{"formula": "MnIn₄Cr₃O₁₄", "sg": "R3̄, no. 148", "xc": "r2SCAN+U", "volume per atom [Å³ per atom]": 11}
{"formula": "LiRuZn₂", "sg": "Fm3̄m, no. 225", "xc": "r2SCAN", "magnetic moment per atom [μB/atom]": 0.0}
{"formula": "U₂Cu₃Al", "sg": "P6₃/mmc, no. 194", "xc": "r2SCAN", "largest site-resolved magnetic moment [μB]": 1.95, "saturation magnetisation μ_0M_s [T]": 0.00, "absolute DOS spin polarization at E_F [%]": 0.0, "magnetic energy difference ΔE = E_other − E_FM (lowest-energy other order) [meV per magnetic atom]": -12}
{"formula": "NiOsSi", "sg": "F4̄3m, no. 216", "xc": "r2SCAN", "volume per atom [Å³ per atom]": 14}
{"formula": "GdCo₂Be₂", "sg": "I4/mmm, no. 139", "xc": "r2SCAN", "shear modulus G [GPa]": 52, "Young's modulus E [GPa]": 134}
{"formula": "SrMgZn", "sg": "Pnma", "xc": "PBE", "bulk modulus [GPa]": 28}
{"formula": "WNiP", "sg": "P6̄2m, no. 189", "case": "compare: mixture", "xc": "LDA", "V_0 (LDA) [Å³ per atom]": 11.82, "LDA-calculated formation enthalpy ΔH_f at 0 K [eV/atom]": -0.484}
{"formula": "BaSeF", "sg": "Cmce, no. 64", "xc": "r2SCAN+rVV10", "volume per atom [Å³ per atom]": 25}
{"formula": "Ca2MgH4Te", "sg": "P4/mmm", "xc": "HSE06", "calculated minimum direct band gap [eV]": 2.24}
{"formula": "NiIr2", "sg": "P4/mmm", "xc": "r2SCAN", "calculated density [g/cc]": 18.85, "cohesive energy [eV/atom]": 6.26, "density of states at the Fermi energy [per eV per atom]": 1.03}
{"formula": "SrGe(BO₃)₂", "sg": "P2₁/c, no. 14", "xc": "r2SCAN", "volume per atom [Å³ per atom]": 11}
{"formula": "Sr(OH)₂", "sg": "Pnma, no. 62", "xc": "r2SCAN+rVV10", "magnetic moment per atom [μB/atom]": 0.0}